crystal, system, method, remark, result
GaN, "vacancy–phosphorus defect pair (V_N–P_N), charge 0, spin 1/2, about Cs symmetry, nucleus: Ga with 2 N at 1.96 Å, 1 P at 2.26 Å and 1 Ga at 2.65 Å, 3.15 Å from the atom with the most spin", HSE06 hybrid DFT, the isotropic part lacks core polarization, isotropic ⁶⁹Ga hyperfine coupling a 989 MHz; axial ⁶⁹Ga hyperfine coupling b (A∥ = a + 2b) 33.5 MHz
bare monoclinic HfO2(-111), "Si atom (in C3H9Si; bonded to 3 C, and to O of the surface) of reacted SiMe3(NHSiMe3) (split into C3H9Si (on O) and C3H10NSi (on Hf)), coverage 0.76 per nm²", PBEsol ΔSCF on r2SCAN+rVV10 geometries, not checked against measurements; other products may be lower, core-level Si 2p3/2 binding-energy shift (relative to Si bonded to N and 3 C in gaseous SiMe3(NHSiMe3)) 0.22 eV
amorphous MoO3 slab model of molybdenum native oxide with 4.1 OH/nm² compared to an amorphous SiO2 slab with 4.1 OH/nm², "initial uptake of tricarbonyl(trimethylenemethane)ruthenium after the inhibitor acetic acid (100 Pa; a layer with a one-molecule gap in each cell wherever it stays), 10 Pa precursor partial pressure", transition-state theory on HSE06-D3(BJ)//r2SCAN+rVV10 (no better than guessing on published processes), "r2SCAN+rVV10 missed its lab check on sticking probabilities; first steps on ideal surfaces, not a film's selectivity; one patch of a glass that a learned potential made; the limits are for a further step that takes 1 s or no time; the reference surface relaxed to a lower form; the slab has a lower form; this approach missed its lab check on selectivity; uptake on oxidised Mo is rough", lower limit of log10 of the uptake rate on oxidised Mo over that on SiO2 (250 °C) 1.3; upper limit of log10 of the uptake rate on oxidised Mo over that on SiO2 (250 °C) 6.0
gaseous SiHFI⁺, cation of: fluoroiodosilyl radical, ωB97M-V//ωB97X-D3(BJ), -, ground-state spin multiplicity 1
reaction Ti(N(CH3)2)4(g) + 3 Al(CH3)3(g) + 5/2 H2(g) → Al3Ti(s) + 4 CH3NCH2(g) + 9 CH4(g), -, RPBE//rev-vdW-DF2, "this method missed its lab check, putting depositions too far uphill", electronic reaction energy -2.33 eV; reaction free energy with each gas at 1 bar (200 °C) -5.57 eV; reaction free energy with each gas at 1 bar (300 °C) -6.26 eV; reaction free energy with each gas at 1 bar (400 °C) -6.93 eV
"InGaZnO4 (amorphous, low density, 4.75 g/cm³)", "O atom (neighbours Ga at 1.82 Å (which has 3 O), Zn at 1.94 Å (4 O), In at 2.07 Å (5 O); 2.84 Å from the defect) at an O vacancy (charge 0; the missing O was bonded to 2 In and 1 Ga; nearest metals In at 1.7 Å, Ga at 1.7 Å, In at 1.8 Å, Zn at 3.4 Å and In at 3.8 Å), 1 eV line broadening, absolute energy scale set by the measured peak of ZnO", LAK with a full core hole on r2SCAN geometries, not checked against measurements; a learned potential made the glass, peak cross-section of the O K-edge absorption (1st of 3 peaks) 0.86 Mb; peak cross-section of the O K-edge absorption (2nd of 3 peaks) 0.92 Mb; peak cross-section of the O K-edge absorption (3rd of 3 peaks) 0.53 Mb
an O vacancy with added NH near the interface of amorphous Al2O3 on amorphous InGaZnO4, 6.4 Å into the amorphous InGaZnO4 from interface 1, HSE06 hybrid DFT, one site in one model; the defect moves or rebonds away from this site; a lower structure may be missing; the passivant doesn't stay bonded at the defect; not checked against measurements, binding energy (positive if bound) relative to a free NH radical (charge +2 before and after) 0.85 eV
monoclinic ZrO2, "substitutional nitrogen on the oxygen site, charge +4, at a 3-fold site of O, C1 symmetry, local vibrational mode: the highest of 2", HSE06 at r2SCAN's lattice, "its lab check passed, but had no case like this", harmonic wavenumber 1190 cm-1